Calculated properties

HISS run on La2Ir4CuAs3 (P-4m2) finished: D(E) averaged from about 0.4 eV below to about 0.4 eV above E_F = 0.232 states/eV per atom
r²SCAN+SOC run on Zr3C2S (P6_3/mmc), N-for-C substitution, 1 in every 16 substituted finished: D(E) averaged from about 0.4 eV below to about 0.4 eV above E_F = 0.242 states/eV per atom
r2SCAN meta-GGA run on Cu8Sn (I4/mmm), neutral Sn-on-Cu antisite defect (next to 10 Cu and 2 Sn), periodic cell with 27 atoms finished: D(E) averaged from about 0.4 eV below to about 0.4 eV above E_F = 0.296 states/eV per atom
DFT (PBEsol) run on Ta2NbHfO8 (Pmmm) finished: D(E) averaged from about 0.4 eV below to about 0.4 eV above E_F = 0.423 states/eV per atom
DFT (PBEsol) run on Au2Zn3Sn2 (P63/mmc), Cu substituting for Au (11-fold site), 1 in 12 finished: D(E) averaged from about 0.4 eV below to about 0.4 eV above E_F = 0.326 states/eV per atom
sX-LDA run on TiNi2Cu (P4/mmm) finished: D(E) averaged from about 0.4 eV below to about 0.4 eV above E_F = 0.389 states/eV per atom
r²SCAN+rVV10 run on lithium ytterbium sulfide (R-3m) finished: D(E) averaged from about 0.4 eV below to about 0.4 eV above E_F = 2.650 states/eV per atom
MVS run on CaLaCo4 (F-43m) finished: D(E) averaged from about 0.4 eV below to about 0.4 eV above E_F = 1.108 states/eV per atom, spin polarisation in the vicinity of the Fermi level = -68.51 %, largest atomic spin magnetic moment = 1.700 Bohr magnetons
HSEsol run on BaPdP (P-6m2), neutral missing P atom, periodic cell with 24 atoms (remark: doubtful) finished: D(E) averaged from about 0.4 eV below to about 0.4 eV above E_F = 0.274 states/eV per atom
r²SCAN+rVV10 run on TiNbMo2 (P4/mmm), Ag-for-Mo substitution, 1 in every 16 substituted finished: D(E) averaged from about 0.4 eV below to about 0.4 eV above E_F = 1.028 states/eV per atom
HSE06 hybrid DFT run on TaPd (P4/nmm), As-for-Pd substitution, 1 in every 16 substituted finished: D(E) averaged from about 0.4 eV below to about 0.4 eV above E_F = 0.445 states/eV per atom
GAM run on Y3RhAl3Ge2 (P-62m) finished: D(E) averaged from about 0.4 eV below to about 0.4 eV above E_F = 0.351 states/eV per atom
MVS run on ordered In2.5Ga0.5N2Sb (Cm), As-for-N substitution (site 3 of 4), doped with 25% arsenic finished: D(E) averaged from about 0.4 eV below to about 0.4 eV above E_F = 0.094 states/eV per atom
r2SCAN meta-GGA run on ordered In2S1.5SeTe0.5 (Cm), As-for-Se substitution (site 1 of 2), 1 in every 6 substituted finished: D(E) averaged from about 0.4 eV below to about 0.4 eV above E_F = 0.256 states/eV per atom
DFT (PBEsol) run on YTi2Co2 (I4/mmm), Cu substituting for Co, 1 in 10 finished: D(E) averaged from about 0.4 eV below to about 0.4 eV above E_F = 0.828 states/eV per atom
DFT (PBEsol) run on Ca3Au4 (R-3), Ga substituting for Au (site 1 of 3), 1 in 16 finished: D(E) averaged from about 0.4 eV below to about 0.4 eV above E_F = 0.450 states/eV per atom
v2-sregTM run on TiNb7 (I4/mmm), W substituting for Nb (site 1 of 3), 1 in 28 finished: D(E) averaged from about 0.4 eV below to about 0.4 eV above E_F = 1.486 states/eV per atom
optB86b-vdW run on Ti6Ge2Pt (P-62m) finished: D(E) averaged from about 0.4 eV below to about 0.4 eV above E_F = 1.057 states/eV per atom
DFT-LDA run on Fe5Ni3 (R3m) finished: D(E) averaged from about 0.4 eV below to about 0.4 eV above E_F = 1.500 states/eV per atom, spin polarisation in the vicinity of the Fermi level = -20.12 %, largest atomic spin magnetic moment = 2.440 Bohr magnetons
HSE06 hybrid DFT run on Ta2MoRh9 (P4/mmm), neutral Mo-on-Ta antisite, 48-atom cell finished: D(E) averaged from about 0.4 eV below to about 0.4 eV above E_F = 0.456 states/eV per atom
DFT (PBEsol) run on ScMnAsO (P4/nmm), neutral O vacancy, 32-atom cell finished: D(E) averaged from about 0.4 eV below to about 0.4 eV above E_F = 0.391 states/eV per atom, spin polarisation in the vicinity of the Fermi level = -9.26 %, largest atomic spin magnetic moment = 2.392 Bohr magnetons
BLYP run on In5NAs4 (Imm2) finished: D(E) averaged from about 0.4 eV below to about 0.4 eV above E_F = 0.059 states/eV per atom
HSEsol run on copper(II) oxide (I4/m) finished: D(E) averaged from about 0.4 eV below to about 0.4 eV above E_F = 0.399 states/eV per atom
DFT (PBEsol) run on ScCu2Si2 (I4/mmm), neutral missing Sc atom, periodic cell with 25 atoms finished: D(E) averaged from about 0.4 eV below to about 0.4 eV above E_F = 0.287 states/eV per atom
DFT (PBEsol) run on Ta3NbTi2C6 (P3m1), Mn substituting for Ti (site 1 of 2), 1 in 8 finished: D(E) averaged from about 0.4 eV below to about 0.4 eV above E_F = 0.338 states/eV per atom, spin polarisation in the vicinity of the Fermi level = -2.64 %, cell spin magnetic moment = 1.607 Bohr magnetons, largest atomic spin magnetic moment = 1.852 Bohr magnetons
DFT-LDA run on Mo4Ni3 (Cmmm) (remark: doubtful: the cells may be in different spin or electronic states, so their differences needn't come from the stated change) finished: D(E) averaged from about 0.4 eV below to about 0.4 eV above E_F = 1.140 states/eV per atom
HSE06 hybrid DFT run on Ni2InSn (Pmm2), neutral missing Sn atom (site 1 of 3), periodic cell with 24 atoms finished: D(E) averaged from about 0.4 eV below to about 0.4 eV above E_F = 0.389 states/eV per atom
r²SCAN+SOC run on BaMgPdZn (R3m) finished: D(E) averaged from about 0.4 eV below to about 0.4 eV above E_F = 0.538 states/eV per atom
DFT (PBEsol) run on Sc3Ag2RhGe3 (Amm2) finished: D(E) averaged from about 0.4 eV below to about 0.4 eV above E_F = 0.490 states/eV per atom, Hill-averaged shear modulus G_H = 57.65 GPa, isotropic Young's modulus in the Voigt–Reuss–Hill (VRH) scheme = 149.0 GPa, Poisson's ratio (Voigt–Reuss–Hill average) = 0.292, longitudinal wave velocity of the polycrystalline aggregate = 5.231 km s⁻¹, speed of sound (shear waves, polycrystal) = 2.835 km s⁻¹
r2SCAN meta-GGA run on ordered TaW2.5Mo0.5 (Pbam), neutral missing W atom (site 2 of 3), periodic cell with 32 atoms finished: D(E) averaged from about 0.4 eV below to about 0.4 eV above E_F = 0.526 states/eV per atom
HSE06 hybrid DFT run on Zr4GaPN2 (P-6m2), O-for-N substitution, 1 in every 8 substituted finished: D(E) averaged from about 0.4 eV below to about 0.4 eV above E_F = 0.268 states/eV per atom
r2SCAN meta-GGA run on Mg2YPd5 (I4/mmm), Zn-for-Mg substitution, 1 in every 8 substituted finished: D(E) averaged from about 0.4 eV below to about 0.4 eV above E_F = 0.313 states/eV per atom